DFT results

crystal & space group & system & functional & remark & result \\
\hline
pyrochlore Mn₂In₂O₇ & - & - & r2SCAN+U & without LO-TO splitting & highest zone-center phonon 751 cm-1 \\
AsSeS & C2/m & holes & r2SCAN+SOC & The undoped crystal's own electrons and holes change the coefficient by 10 μV/K or more up to 10¹⁹ per cm³ at 600 K and up to 10²⁰ at 900 K, and the second set's often at heavier doping and lower temperature too. Those values, of which some even have their sign reversed, hang on the gap, and on giving electrons and holes the same relaxation time. r2SCAN usually makes a gap too narrow. HSE06 gives these bands a gap of 0.69 eV & Seebeck coefficient at 600 K (doping 1e+18 per cm³) 41 μV/K; Seebeck coefficient at 600 K (doping 1e+19 per cm³) 370 μV/K; Seebeck coefficient at 600 K (doping 1e+20 per cm³) 324 μV/K; Seebeck coefficient at 600 K (doping 1e+21 per cm³) 145 μV/K \\